DFT results

Crystal  Space group  Case  Theory  Remark  Result  experiment
ordered Ta1.5Nb1.5Co2Cu  #139  -  MACE-MPA-0 (machine-learned potential)  -  volume per atom 14.5 A^3/atom  -
YbAu2Si2 (100) surface  #139  10.6 Å film  PBEsol+D3(BJ)  doubtful  density of states N(E) averaged over approximately EF ± 0.2 eV 0.411 states/eV per atom  -
BaPt2Al2  #67  Zn dopant on an Al site (Zn_Al) (4-fold site), 1 in 12  MACE-MPA-0 (machine-learned potential)  doubtful  substitutional energy 0.52 eV  -
Bi5Sb7  #8  -  MACE-MPA-0 (machine-learned potential)  -  bulk modulus K 33 GPa  -
RaO  P63/mmc  (11-20) surface, 15.5 Å film  DFT (PBEsol)  -  conduction band minimum below the vacuum level 1.02 eV  -
ordered Na0.5Li0.5BeAs  #164  neutral vacancy on the Na sublattice (V_Na), 54-atom cell, from the pure elements  rMS-RPBEl  doubtful: it includes the strain energy of another functional's geometry  formation energy 1.94 eV  -
Ni2AgSi (110) surface  #123  7.7 Å film  DFT (PBEsol)  -  density of states N(E) averaged over approximately EF ± 0.2 eV 0.498 states/eV per atom  -
Sr2OTe  Cmcm  (110) surface, 16.2 Å film  HISS+SOC  doubtful: it includes the strain energy of another functional's geometry  γ_surf 0.66 J/m2  -
CaOBr  -  Cl dopant on a Br site (Cl_Br) in a sheet, 1 in 8  SG4  -  conduction band minimum below the vacuum level 4.05 eV  -
CdI2-type silicon disulfide  -  Fe dopant on a Si site (Fe_Si), 1 in 9  DD-r²SCANH  -  calculated energy of the lowest unoccupied state relative to the highest occupied state 1.319 eV; total spin magnetic moment of the cell 2 μ_B; highest spin magnetic moment among all atomic sites 2.362 μ_B  -
Pb2VO2F5  P-1  Sr substituting for Pb (site 1 of 2), 1 in 8  vdW-DF3-opt2  -  calculated maximum bandgap in the neighbourhood of the Fermi energy 2.894 eV; calculated energy of the lowest unoccupied state relative to the highest occupied state 2.894 eV  -
Sc2CuC2  #12  -  r2SCAN meta-GGA  -  a-axis lattice constant 10.33 angstrom; lattice constant b 4.678 angstrom; c-axis length 6.573 angstrom; theoretical density 4.277 g/cm3; average nearest-neighbour interatomic distance 2.036 angstrom; lattice angle β of the conventional cell 119.8 degrees  -
LaBiAl2O6  Imm2  P substituting for O (site 2 of 3), 16.7% P  r2SCAN meta-GGA  -  a-axis lattice constant 5.572 angstrom; lattice constant b 8.393 angstrom; c-axis length 5.421 angstrom; mean dopant-site bond length (CN = 2) 2.407 angstrom; relative change in volume per atom 15.27 %  -
Sc2AlN3 (100) surface  #11  5.3 Å film  PET-MAD-S 1.6 (machine-learned potential)  -  γ_surf 3.75 J/m2  -
3R-molybdenum disulfide  #160  -  r²SCAN+D3(BJ)  -  a-axis lattice constant 3.171 angstrom; c-axis length 18.44 angstrom  a = 3.16, c = 18.33 Å (3R)
Ag5Cu4  Fmm2  -  EAM (force field)  -  volume per atom 14.8 A^3/atom  -
ScTi5Co6  #71  -  PET-OMat-S (machine-learned potential)  -  modulus of rigidity (Hill average) 60.40 GPa; VRH Young's modulus 158.5 GPa; ν (Hill average) 0.313; isotropic aggregate VP 5.837 km/s; transverse sound velocity vt of the polycrystalline aggregate 3.048 km/s; Debye temperature from elastic wave velocities 425.5 K  -
theta-alumina  -  Mo dopant on an Al site (Mo_Al) (6-fold site), 1 in 12  r2SCAN meta-GGA  doubtful: differences from other cells or methods may come from unequal k-meshes, smearings or other settings  highest spin magnetic moment among all atomic sites 1.922 μ_B  -
MgZn2S2Se  #44  Al dopant on a Mg site (Al_Mg), 1 in 9  SG4  -  calculated maximum bandgap in the neighbourhood of the Fermi energy 1.936 eV; calculated energy of the lowest unoccupied state relative to the highest occupied state 0.000 eV  -
Ti2Cr2C3N  R-3m  neutral Ti-on-Cr antisite, 32-atom cell  DFT (PBEsol)  -  density of states N(E) averaged over approximately EF ± 0.4 eV 0.486 states/eV per atom  -
Mg2Sc3Hf  #123  -  r²SCAN+SOC  -  density of states N(E) averaged over approximately EF ± 0.4 eV 0.976 states/eV per atom  -
RhPt8  I4/mmm  Pd substituting for Pt (next to 11 Pt and 1 Rh), 1 in 24  r2SCAN meta-GGA  -  a-axis lattice constant 8.322 angstrom; c-axis length 3.925 angstrom; mean dopant-site bond length (CN = 12) 2.775 angstrom; relative change in volume per atom -0.129 %  -
ordered ZrSi0.5Ge0.5O4  #119  -  DFT (PBEsol)  -  single-crystal elastic constant C44 91.31 GPa; ν (Hill average) 0.310; isotropic aggregate VP 8.172 km/s; transverse sound velocity vt of the polycrystalline aggregate 4.285 km/s; Debye temperature from elastic wave velocities 635.1 K  -
RaCuB2O5  C2  neutral Cu interstitial, 27-atom cell, from the pure elements  DFT (PBEsol)  -  formation energy 1.49 eV  -